First-principles data

[PBEsol+SOC] intermetallic ZrIrLiAl (space group No. 216): calculated energy band gap = 0.00 eV
[TPSSh] Ca2SSe2Sn (space group No. 44), +2.25% biaxial strain in the (001) plane: calculated energy band gap = 1.85 eV